Crystal; Space group; Functional; Work function [eV]
TaNb2Te6 (20-1) surface; C2/m; r2SCAN+D4; 4.94